DFT results

Crystal	Symmetry	Theory	Result
intermetallic Co$_3$Pt	Pmmm, No. 47	r²SCAN	states at the Fermi level per eV per atom of its element (Co 3d) 0.75; states at the Fermi level per eV per atom of its element (Pt 5d) 0.31
intermetallic CaNiIn$_4$	Pmma, No. 51	r²SCAN	states at the Fermi level per eV per atom of its element (Ca 3d) 0.25; states at the Fermi level per eV per atom of its element (Ni 3d) 0.54; states at the Fermi level per eV per atom of its element (In 5s) 0.12; states at the Fermi level per eV per atom of its element (In 5p) 0.20
intermetallic Y$_3$Pt$_2$Zn$_3$	P$\bar{6}$2m, No. 189	r²SCAN	states at the Fermi level per eV per atom of its element (Y 4d) 0.95; states at the Fermi level per eV per atom of its element (Pt 5d) 0.15; states at the Fermi level per eV per atom of its element (Zn 3d) 0.006
intermetallic Mg$_5$NiAg$_6$	Immm, No. 71	r²SCAN	states at the Fermi level per eV per atom of its element (Ni 3d) 1.09; states at the Fermi level per eV per atom of its element (Ag 4d) 0.037